DFT results

A Ga atom (bonded to 5 O; 3.75 Å from the defect) at interstitial H (charge -1; as a hydroxyl; nearest metals Ga at 2.5 Å, Zn at 2.5 Å, Ga at 2.6 Å, In at 3.0 Å and Zn at 3.4 Å) in a-In–Ga–Zn–O with cation ratio In:Ga:Zn = 1:3:2 was studied in LAK on r²SCAN geometries (remark: such values missed their lab check; a learned potential made the glass; metals trap two of the electrons, and in HSE06 such forms are almost never as stable as charge +1), where its ⁷¹Ga quadrupole coupling C_Q (eQV_zz/h) equals 16.0 MHz.
Within r²SCAN, a Ga atom (bonded to 5 O; 3.49 Å from the defect) at interstitial H (charge -1; as H on metal; nearest metals Ga at 1.6 Å, Ga at 2.1 Å, Zn at 2.9 Å, Ga at 3.2 Å and Ga at 3.2 Å) in a-In–Ga–Zn–O with cation ratio In:Ga:Zn = 2:1:2 (remark: such values missed their lab check; a learned potential made the glass; usually not the lowest form at this charge) is found to have a ⁷¹Ga quadrupole coupling C_Q (eQV_zz/h) of 18.4 MHz and an electric field gradient asymmetry parameter of 0.11.
Within HSE06 on r²SCAN geometries, a Ga atom (bonded to 4 O; 3.69 Å from the defect) at an O vacancy holding two H (charge 0; as two H on metals; the missing O was bonded to 2 In and 1 Zn; nearest metals In at 2.1 Å, In at 2.5 Å, Zn at 2.5 Å, Zn at 2.6 Å and Zn at 3.7 Å) in a-InGaZnO₄ at a low density of 4.75 g/cm³ (remark: such values missed their lab check; a learned potential made the glass) is found to have a ⁷¹Ga quadrupole coupling C_Q (eQV_zz/h) of 10.4 MHz.
Within HSE06 on r²SCAN geometries, a Ga atom (with a share of the trapped electrons; neighbours O at 1.84, 1.87 and 1.93 Å; nearest metal In at 2.81 Å; 1.62 Å from the defect) at an O vacancy (charge 0; the missing O was bonded to 2 In and 1 Ga; nearest metals Ga at 1.6 Å, In at 1.9 Å, In at 2.6 Å, Zn at 2.7 Å and Zn at 2.9 Å) in a-In–Ga–Zn–O with cation ratio In:Ga:Zn = 2:1:1 (remark: such values missed their lab check; a learned potential made the glass) is found to have a ⁷¹Ga quadrupole coupling C_Q (eQV_zz/h) of 14.4 MHz and an electric field gradient asymmetry parameter of 0.83.
A Ga atom (bonded to 4 O; 3.69 Å from the defect) at interstitial H (charge +1; as a hydroxyl; nearest metals Ga at 2.4 Å, Ga at 2.5 Å, Ga at 2.5 Å, Ga at 2.7 Å and Ga at 2.8 Å) in a-Ga₂O₃ was studied in LAK on r²SCAN geometries (remark: such values missed their lab check; a learned potential made the glass; the sign means little, as η is near 1), where its ⁷¹Ga quadrupole coupling C_Q (eQV_zz/h) equals -9.2 MHz.
A Ga atom (bonded to 4 O; 3.49 Å from the defect) at an O vacancy (charge +2; the missing O was bonded to 1 Ga and 2 Zn; nearest metals Ga at 2.3 Å, Zn at 2.9 Å, Ga at 2.9 Å, Zn at 2.9 Å and Ga at 3.3 Å) in amorphous ternary oxide containing gallium and zinc in a mole ratio of 5 to 1 was studied in LAK on r²SCAN geometries (remark: such values missed their lab check; a learned potential made the glass), where its ⁷¹Ga quadrupole coupling C_Q (eQV_zz/h) equals 13.0 MHz.
A Ga atom (bonded to 4 O; 3.86 Å from the defect) at an O vacancy holding one H (charge -1; as H on metal; the missing O was bonded to 2 In, 1 Ga and 1 Zn; nearest metals In at 1.5 Å, In at 1.8 Å, In at 2.6 Å, In at 2.8 Å and Ga at 3.4 Å) in a-In–Ga–Zn–O with cation ratio In:Ga:Zn = 2:3:1 was studied in LAK on r²SCAN geometries (remark: such values missed their lab check; a learned potential made the glass; metals trap two of the electrons, and in HSE06 such forms are almost never as stable as charge +1), where its ⁷¹Ga quadrupole coupling C_Q (eQV_zz/h) equals -19.5 MHz.
Within HSE06 on r²SCAN geometries, a Ga atom (bonded to 5 O at 1.85 to 2.16 Å) in amorphous In-Ga oxide (In:Ga = 1:2) (defect-free, quenched sample 1) (remark: such values missed their lab check; a learned potential made the glass; the sign means little, as η is near 1) is found to have a ⁷¹Ga quadrupole coupling C_Q (eQV_zz/h) of -15.3 MHz.